Computed values

Lu3Th (P63/mmc) by r2SCAN meta-GGA -> formation energy 0.05 eV atom⁻¹
Na2TeO3 (P21/c) by r²SCAN+rVV10 -> formation energy -1.69 eV atom⁻¹; vs lab value: formation enthalpy = -1003 kJ/mol, or -1.733 eV/atom
titanium mononitride by DFT (PBEsol) -> formation energy -1.92 eV atom⁻¹; vs lab value: formation enthalpy = -338 kJ/mol (rock-salt (B1), 293 K)
K₄MgBr₆ (No. 167) by r²SCAN+rVV10 -> formation energy -1.92 eV atom⁻¹
NbFeAl (No. 63) by BEEF-vdW -> formation energy -0.32 eV atom⁻¹
T2-MgAl2C2 (P-3m1) by r²SCAN+rVV10 -> formation energy -0.20 eV atom⁻¹
Pr2CuGa3 (P3m1) by r2SCAN meta-GGA -> formation energy -0.63 eV atom⁻¹
Nb₅Mo₄ (No. 139) by r2SCAN meta-GGA -> formation energy -0.11 eV atom⁻¹
hexagonal GST-225 by r²SCAN+rVV10 -> formation energy -0.07 eV atom⁻¹; vs lab value: formation enthalpy = -96.16 kJ/mol (layered tetradymite-like, 298 K, silver-saturated, extrapolated from 455-505 K, EMF of galvanic cells)
LiNi2Cu3 (P4mm) by r²SCAN+rVV10 -> formation energy 0.03 eV atom⁻¹
beta′-Mg₉Si₅ by r²SCAN+rVV10 -> formation energy -0.13 eV atom⁻¹
Ba₈Sr₂₃ScO₃₂ (No. 123) by PBE0 -> formation energy -2.69 eV atom⁻¹
Y₂OBr₂ (No. 164) by r²SCAN+rVV10 -> formation energy -2.35 eV atom⁻¹
PbBiVO₅ (No. 12) by r2SCAN meta-GGA -> formation energy -1.94 eV atom⁻¹
La₄Pt₃Te (No. 194) by r²SCAN+rVV10 -> formation energy -1.35 eV atom⁻¹
Mg3Al14O24 (Cm) by HSE06 hybrid DFT -> formation energy -3.11 eV atom⁻¹
CaZrN₂ (No. 166) by r²SCAN+rVV10 -> formation energy -1.84 eV atom⁻¹
Hf₂TiN (No. 71) by r²SCAN+rVV10 -> formation energy -1.08 eV atom⁻¹
A15 Mo₃Sn (No. 223) by r²SCAN+rVV10 -> formation energy 0.03 eV atom⁻¹
HfTi₅N₅ (No. 12) by r2SCAN meta-GGA -> formation energy -1.82 eV atom⁻¹
C14 SrMg₂ (No. 194) by DFT (PBEsol) -> formation energy -0.11 eV atom⁻¹; vs lab value: formation enthalpy = -21.3 kJ/mol (MgZn2 type (C14), 298 K)
KNaO (No. 129) by r²SCAN+rVV10 -> formation energy -1.30 eV atom⁻¹
hafnium triselenide (No. 11) by HSE06+D3 -> formation energy -1.21 eV atom⁻¹
Be₁₅AlSi₁₆As₃₂ (No. 82) by r2SCAN meta-GGA -> formation energy -0.28 eV atom⁻¹